We ran r2SCAN + T-matrix and Boltzmann transport on C incorporated on the Al sublattice (C_Al) in sapphire (Al2O3) (charge state 0, 1 unpaired spin, C displaced from the lattice site, defect density 1e20 cm⁻³, directional average) (remark: this method missed its lab check; leaves out scattering by the defect's spin or reorientation) and found that its reduction of the lattice thermal conductivity at 300 K is 16 % and its added thermal resistivity at 300 K is 4.8 m K/kW.
We ran r2SCAN + T-matrix and Boltzmann transport on Zr incorporated on the Zn sublattice (Zr_Zn) in ZnInGaO4 (space group R3m) (ordered host, defect charge +2, defect density 1E20/cm³, carrier scattering of phonons omitted, direction-averaged) (remark: this method missed its lab check on dopants that give free carriers; the defect's scattering is probably a little low; the real, disordered material conducts heat much less well; probably a little high, from the phonon mesh) and found that its reduction of the lattice thermal conductivity at 300 K is 12 % and its added thermal resistivity at 300 K is 5.3 m K/kW.
We ran HSE06 (partly with r2SCAN force constants) + T-matrix and Boltzmann transport on a substitutional La impurity (La_C) in C (space group Fd-3m) (defects of charge -1 at 1 × 10²⁰ cm⁻³, no scattering by free electrons or holes) (remark: the same calculation in r2SCAN missed its lab check on dopants that give free carriers; from a small supercell, whose images affect the defect strongly) and found that its reduction of the lattice thermal conductivity at 300 K is 84 % and its added thermal resistivity at 300 K is 2.0 m K/kW.
When H incorporated on the O sublattice (H_O) in monoclinic Ga2O3 (1×10²⁰ cm⁻³ defects of charge +1 on threefold O sites shared by two Ga-centered tetrahedra, ignoring phonon scattering by free carriers, mean over all directions) is calculated with PBEsol (partly with r2SCAN force constants) + T-matrix and Boltzmann transport (remark: the same calculation in r2SCAN missed its lab check on dopants that give free carriers; the defect's scattering is probably a little low; probably a little high, from the phonon mesh), the reduction of the lattice thermal conductivity at 300 K is 9.4 % and the added thermal resistivity at 300 K is 6.1 m K/kW.
When Ti incorporated on the Al sublattice (Ti_Al) in zincblende AlP (space group F-43m) (defects of charge +1 at 1 × 10²⁰ cm⁻³, no scattering by free electrons or holes) is calculated with r2SCAN + T-matrix and Boltzmann transport (remark: this method missed its lab check on dopants that give free carriers; the defect's scattering is probably a little low), the reduction of the lattice thermal conductivity at 300 K is 44 % and the added thermal resistivity at 300 K is 7.3 m K/kW.
When a substitutional In impurity (In_Si) in c-Si (defects of charge -1 at 1 × 10²⁰ cm⁻³, no scattering by free electrons or holes) is calculated with r2SCAN + T-matrix and Boltzmann transport (remark: this method missed its lab check on dopants that give free carriers), the reduction of the lattice thermal conductivity at 300 K is 56 % and the added thermal resistivity at 300 K is 7.7 m K/kW.
When Mo on Al's site in wurtzite AlN (space group P63mc) (charge +3, no free-carrier scattering, 1e20 defects/cm³, averaged over directions) is calculated with r2SCAN + T-matrix and Boltzmann transport (remark: this method missed its lab check on dopants that give free carriers; the defect's scattering is probably a little low), the reduction of the lattice thermal conductivity at 300 K is 65 % and the added thermal resistivity at 300 K is 5.4 m K/kW.
We ran PBEsol (partly with r2SCAN force constants) + T-matrix and Boltzmann transport on N incorporated on the O sublattice (N_O) in bixbyite In2O3 (uncharged, spin moment 1 μ_B per defect, 1e20 defects per cm³) (remark: the same calculation in r2SCAN missed its lab check; leaves out scattering by the defect's spin or reorientation) and found that its reduction of the lattice thermal conductivity at 300 K is 7.4 % and its added thermal resistivity at 300 K is 6.3 m K/kW.
When C incorporated on the Ga sublattice (C_Ga) in cubic GaAs (uncharged, spin moment 1 μ_B per defect, 1e20 defects per cm³) is calculated with r2SCAN + T-matrix and Boltzmann transport (remark: this method missed its lab check; leaves out scattering by the defect's spin or reorientation; the change in the bonds probably reaches beyond the atoms calculated), the reduction of the lattice thermal conductivity at 300 K is 39 % and the added thermal resistivity at 300 K is 15 m K/kW.
We ran PBEsol (partly with r2SCAN force constants) + T-matrix and Boltzmann transport on Zn incorporated on the In sublattice (Zn_In) in cubic InAs (space group F-43m) (defects of charge -1 at 1 × 10²⁰ cm⁻³, no scattering by free electrons or holes) (remark: the same calculation in r2SCAN missed its lab check on dopants that give free carriers; the defect's scattering is probably a little low; the change in the bonds probably reaches beyond the atoms calculated; the host's gap nearly or wholly closes in this functional) and found that its reduction of the lattice thermal conductivity at 300 K is 16 % and its added thermal resistivity at 300 K is 9.2 m K/kW.
When P incorporated on the Hf sublattice (P_Hf) in monoclinic HfO2 (space group P21/c) (q = -1, P relaxed off-site, no electron–phonon scattering, defect density 1e20 cm⁻³, isotropic average) is calculated with PBEsol (partly with r2SCAN force constants) + T-matrix and Boltzmann transport (remark: the same calculation in r2SCAN missed its lab check on dopants that give free carriers; the defect's scattering is probably a little low; the host's anharmonic force constants fit less well than usual), the reduction of the lattice thermal conductivity at 300 K is 16 % and the added thermal resistivity at 300 K is 14 m K/kW.
We ran PBEsol (partly with r2SCAN force constants) + T-matrix and Boltzmann transport on B incorporated on the Al sublattice (B_Al) in B3 AlSb (uncharged defects, concentration 1×10^20 cm^-3) (remark: the same calculation in r2SCAN missed its lab check) and found that its reduction of the lattice thermal conductivity at 300 K is 32 % and its added thermal resistivity at 300 K is 12 m K/kW.